Simulation summary

crystal & system & functional & result \\
\hline
reactant complex of the gas-phase silylation Ti(N(CH3)2)4 + SiH4 → Ti(N(CH3)2)3(SiH3) + HN(CH3)2 & multiplicity: singlet & ωB97X-D3(BJ) & H-N distance (bond that the reaction forms) 2.89 Å; H-N Mayer bond order (bond that the reaction forms) 0.00 \\
the reactant complex of the gas-phase protolysis Al(N(CH3)2)3 + HCOOH → Al(N(CH3)2)2(HCOO) + HN(CH3)2 & singlet & ωB97X-D3(BJ) & H-N distance (bond that the reaction forms) 2.70 Å; H-N Mayer bond order (bond that the reaction forms) 0.00 \\
transition state of the gas-phase reaction HN(CH3)2 + Si(OH)3(Si(OH)3) → SiH(OH)3 + Si(OH)3(N(CH3)2) & singlet path, step 2 of 2; second reactant: a molecular model of an oxygen vacancy, which is an Si-Si bond; surface modeled: silica & ωB97X-D3(BJ) & H-N distance (bond that the reaction breaks) 1.21 Å; H-N Mayer bond order (bond that the reaction breaks) 0.43; Si-Si distance (bond that the reaction breaks) 3.51 Å; Si-Si Mayer bond order (bond that the reaction breaks) 0.04; H-Si distance (bond that the reaction forms) 1.99 Å; H-Si Mayer bond order (bond that the reaction forms) 0.70 \\
the gas-phase reaction C6H5NH2 + Si(NH2)4 → NH3 + Si(NH2)3(NHC6H5) & second reactant: a molecular model of an amino group; surface modeled: silicon nitride & ωB97X-D3(BJ) & H-N distance (new bond in the first product) 1.01 Å; H-N Mayer bond order (new bond in the first product) 1.00; Si-N distance (new bond in the second product) 1.73 Å; Si-N Mayer bond order (new bond in the second product) 1.07; Hirshfeld charge on the Si in the second product 0.48 e \\